Simulation summary

## dissociative (e,2e) ionization of gas-phase MoF4(OH) to OH⁺ and neutral MoF4
B2GP-PLYP-D3(BJ)//ωB97X-D3(BJ) results
remark: not checked against measurements
thermodynamic energy threshold E_thr at 0 K: 16.32 eV

## NH3* decomposition to NH2* and H* on the (0001) face of ruthenium carrying 1.9 acetylacetonate groups per square nanometer, 1.59 nm² cell, acac: acetylacetonate
r²SCAN+rVV10//rev-vdW-DF2 results
remark: not checked against measurements
energy of reaction with all species adsorbed separately: 0.28 eV

## low-density amorphous InGaZnO4 (5.24 g/cm³), O atom (bonded to 1 In, 1 Ga and 1 Zn at 1.85 to 2.16 Å), melt-quench model no. 7, without defects
HSE06 on r²SCAN geometries results
remark: such values missed their lab check; a learned potential made the glass
nuclear quadrupole coupling constant C_Q of ¹⁷O: 5.29 MHz

## the reaction cyclo[CH2CH2CH2CHCH]* → cyclo[CH2CH2CHCHCH]* + H* on Al-terminated Al3Ti(110)
harmonic transition-state theory on r²SCAN+rVV10//rev-vdW-DF2 results
remark: the same calculation in rev-vdW-DF2 missed its lab check on barriers
log10 of the forward rate coefficient in s⁻¹ at 200 °C: 1.6
log10 of the forward rate coefficient in s⁻¹ at 300 °C: 3.4
log10 of the forward rate coefficient in s⁻¹ at 400 °C: 4.7
log10 of the fraction of gas-phase collisions with the surface that lead to reaction at 300 °C: -8.2

## homolytic cleavage of the Ir–F bond in gaseous IrF
CCSD(T)//ωB97X-D3(BJ) results
remark: not checked against measurements; includes a large, rough spin-orbit shift
0 K bond dissociation energy: 4.02 eV

## a (111) superlattice of perovskite SrTiO3 and LaAlO3, 3 and 1 cation planes in turn, stress-free
r²SCAN+rVV10 results
remark: not checked against measurements
E − 0.75 E(perovskite SrTiO3) − 0.25 E(perovskite LaAlO3): 23.7 meV per formula unit

## gaseous WF2(NH2)⁻, triplet, anion of: amidodifluorotungsten
ωB97M-V//ωB97X-D3(BJ) results
remark: the singlet is spin-contaminated, so the true gap may differ much
singlet–triplet electronic energy gap (E_S − E_T): 0.24 eV

## antipolar orthorhombic (Pbca) ZrO2 with Si on 12.5% of the cation sites, with the dopants filling adjacent cation planes in turn, normal to the polar phase's c axis, stress-free, Zr28Si4O64 cell
r2SCAN meta-GGA results
remark: not checked against measurements
shortest pseudocubic lattice parameter: 5.035 angstrom
second-longest pseudocubic lattice parameter: 5.066 angstrom
longest edge of the pseudocubic cell: 5.235 angstrom

## wurtzite GaN with Gd on 33.3% of the cation sites, (0001) film at +1% biaxial strain, one quasi-random Ga32Gd16N48 cell, single domain
DFT (PBEsol) results
remark: the same calculation in r2SCAN+rVV10 missed its lab check
d33,f along the film normal: 9.14 pm/V

## a C dangling bond (backed by three Si) near the interface of SiO2 on 4H-SiC(1-100), 0.4 Å into the 4H-SiC from interface 1
HSE06 hybrid DFT results
remark: one site in one model; one charge is only metastable; this method failed its lab check
E_vert(+1 → 0) − E_V in 4H-SiC: 0.28 eV
E(q = 0, geometry of q = +1) − E(q = 0, relaxed geometry): 0.63 eV
1D configuration coordinate offset ΔQ, charge states +1/0: 1.6 amu^½ Å

## amorphous Ga-Zn-O with Ga:Zn = 1:1, Ga atom (bonded to 4 O; 3.66 Å from the defect) at interstitial H (charge -1; as H on metal; nearest metals Zn at 1.6 Å, Ga at 2.2 Å, Ga at 2.4 Å, Ga at 2.9 Å and Ga at 3.0 Å)
HSE06 on r²SCAN geometries results
remark: such values missed their lab check; a learned potential made the glass; usually not the lowest form at this charge
C_Q (e²qQ/h) of ⁷¹Ga: -21.6 MHz

## titanium monosilicide (Pnma, #62), hop of a host Ti atom into an adjacent Ti vacancy, jump vector (0.15, 0.5, 0.5) in fractional coordinates, jump length 3.23 Å
RPBE + a wind-force scattering model results
remark: the same calculation in r2SCAN missed its lab check; may be far off, as the crystal has few carriers; its sign is often wrong in transition metals
electron-wind coefficient K = Z*_wind ρ for current along the jump (negative for a push along the electron flow): -139 μΩ·cm